First-principles data

Formula & Symmetry & Case & Theory & Remark & Isotropic ¹⁷O hyperfine coupling a [MHz] & Axial ¹⁷O hyperfine coupling b (A∥ = a + 2b) [MHz] & Quadrupole coupling eQVzz/h of ¹⁷O [MHz] & Net spin on the atom (in its Voronoi cell) [electrons] \\
\hline
theta-Al2O3 & C2/m & N on O's site next to interstitial H, charge +1, spin 1/2, on the O site with 3 Al at a mean 1.79 Å, about C1 symmetry, nucleus: O with 3 Al at 1.75 to 1.88 Å, 2.84 Å from the atom with the most spin & PBEsol on HSE06 geometries & this charge is never the stable one & -1.20 & -2.94 & 2.73 & 0.016 \\
m-hafnium dioxide & - & substitutional scandium impurity at the hafnium site paired with a substitutional tin impurity at the hafnium site, charge 0, spin 1/2, about C1 symmetry, nucleus: O with 3 Hf at 2.03 to 2.16 Å, 2.78 Å from the atom with the most spin & DD-PBE0 on HSE06 geometries & - & -7.50 & -8.94 & -1.20 & 0.051 \\